{"compound": "AlGaLa2O6", "space_group": "#123", "method": "DFT-PBE", "CBM effective mass [m_e]": 0.61}
{"compound": "Sn2GeSiO8", "space_group": "#10", "system": "+4.5% biaxial strain in the (001) plane, other dimensions held", "method": "DFT-PBE", "CBM effective mass [m_e]": 0.16}
{"compound": "MgSe", "space_group": "P63mc", "system": "on the lattice of MgS", "method": "LAK", "CBM effective mass [m_e]": 0.41}
{"compound": "Ti2ZrBa3O9", "space_group": "#38", "system": "+1% biaxial strain in the (001) plane", "method": "r2SCAN+D3(BJ)-ATM", "CBM effective mass [m_e]": 0.92}
{"compound": "In2SrBaO5", "space_group": "#9", "system": "+1% uniaxial strain along [100]", "method": "DFT-r2SCAN", "CBM effective mass [m_e]": 0.30}
{"compound": "Cd2ZnCl6", "space_group": "P-3m1", "system": "+4.5% uniaxial strain along [11-20], other dimensions held", "method": "DFT-PBE", "CBM effective mass [m_e]": 0.85}
{"compound": "Si2GeO6", "space_group": "#5", "system": "+2.4% biaxial strain in the (001) plane", "method": "DFT-r2SCAN", "CBM effective mass [m_e]": 0.53}
{"compound": "Mg2GeSiO6", "space_group": "R3", "system": "+1% biaxial strain in the (0001) plane", "method": "DFT-PBEsol", "CBM effective mass [m_e]": 0.39}
{"compound": "Ca2Mg4AsBi3", "space_group": "#8", "system": "+2.4% uniaxial strain along [001], other dimensions held", "method": "SCAN", "CBM effective mass [m_e]": 0.05}
{"compound": "Zn3MgCa2O6", "space_group": "#146", "system": "-3% biaxial strain in the (0001) plane, other dimensions held", "method": "DFT-PBEsol", "CBM effective mass [m_e]": 0.26}
{"compound": "Au2Na4SbAs", "space_group": "#38", "system": "+1.5% biaxial strain in the (100) plane", "method": "DFT-PBE", "remark": "doubtful", "CBM effective mass [m_e]": 0.13}
{"compound": "AgAlPt3O8", "space_group": "R3m", "system": "+1% biaxial strain in the (0001) plane", "method": "DFT-PBEsol", "CBM effective mass [m_e]": 1.08}
{"compound": "TiZrPb2S6", "space_group": "#38", "method": "DFT-PBEsol", "CBM effective mass [m_e]": 0.45}
{"compound": "Zn3MgO4", "space_group": "#156", "system": "+3% biaxial strain in the (0001) plane, other dimensions held", "method": "DFT-r2SCAN", "CBM effective mass [m_e]": 0.23}
{"compound": "Na3H6TaO7", "space_group": "#146", "system": "+2.4% biaxial strain in the (0001) plane, other dimensions held", "method": "DFT (LDA)", "CBM effective mass [m_e]": 0.54}
{"compound": "ReMo2TaS8", "space_group": "#25", "system": "+2% biaxial strain in the (010) plane, other dimensions held", "method": "DFT (LDA)", "remark": "doubtful", "CBM effective mass [m_e]": 1.03}